## ZrTaNb [I4mm, #107]
r2SCAN results
plasma frequency: 5.34 eV
rms Fermi velocity: 4.08 ×10⁵ m/s
resistivity times mean free path: 7.58 ×10⁻¹⁶ Ω m²
lowest plasma frequency: 4.29 eV
highest plasma frequency: 5.79 eV
resistivity times mean free path along best axis: 6.49 ×10⁻¹⁶ Ω m²

## ZrMnSb2 [C2/m, #12]
r2SCAN results
field gradient Vzz (Zr): -4.63 ×10²¹ V/m²
field gradient's asymmetry (Zr): 0.70
quadrupole coupling size (Zr): 19.7 MHz
highest NQR line (Zr): 5.48 MHz
field gradient Vzz (Mn): 4.07 ×10²¹ V/m²
field gradient's asymmetry (Mn): 0.60